Computed values

Formula; System; Functional; Remark; Result
reaction Al(N(CH3)2)(C2H5)* → Al(N(CH3)2)* + C2H5* on Al/Sc-terminated Al3Sc(111); -; rev-vdW-DF2; this method puts whole depositions too far uphill; ΔE of reaction with adsorbates at infinite separation 0.58 eV
reaction Ru(C6H6)(tmm)* → Ru(CH2C(CH)CH2)(C6H6)* + H* on Ru(0001) precovered with 12.6 O per nm²; 1.59 nm² cell, tmm: trimethylenemethane; rev-vdW-DF2; "this method puts whole depositions too far uphill; includes a transfer of charge that depends on the cell, and is probably overstated"; ΔE of reaction with adsorbates at infinite separation 0.11 eV
amorphous SiO2 with 4.1 OH/nm²; "reaction [C4H10O3P]* + Mo(cht)(CO)3 → [C4H10O3P]Mo(cht)(CO)2* + CO (Mo(cht)(CO)3 = tricarbonyl(cycloheptatriene)molybdenum) at a full inhibitor layer of butylphosphonic acid (bound by BuPO3H2 + OH* → PC4H10O3* + H2O; 3.4 per nm²), less one molecule per cell,, 1.45 nm² surface unit cell"; HSE06-D3(BJ)//r²SCAN+rVV10; "not checked against measurements; one patch of a glass that a learned potential made; the slab has a lower form"; reaction energy before product desorption, relative to the separated reactants 0.28 eV
the reaction CH2CHC* → CHCHC* + H* on Ni/Si-terminated NiSi(111); -; rev-vdW-DF2; not checked against measurements; ΔE of reaction with adsorbates at infinite separation -0.16 eV